Compound  Space group  Method  Result
Mg₈ZrSn₇As₁₆  I4̄  HSEsol  ρ 4.44 g/cc; energy above the lowest-energy combination of other phases 61 meV atom⁻¹
Cu2CdSnSe2S2  Fmm2  DFT-r2SCAN  calculated band gap 0.19 eV